Simulation summary

Formula, System, Theory, Remark, Quadrupole coupling C_Q of ¹⁷O [MHz]
amorphous InGaZnO4 of low density (5.53 g/cm³), "O atom (bonded to 1 In and 2 Ga at 1.84 to 2.32 Å), defect-free, quenched sample 2", r²SCAN with semicore states, such values missed their lab check; a learned potential made the glass, 5.83